Calculated properties

Co4Ni5 (space group I4/mmm)
functional: r2SCAN meta-GGA
magnetization M: 1.20 Bohr magnetons per atom

ZrTiMoCo (space group P4mm)
functional: DFT (PBEsol)
remark: without LO-TO splitting
maximum zone-center phonon frequency (no LO-TO splitting): 273 1/cm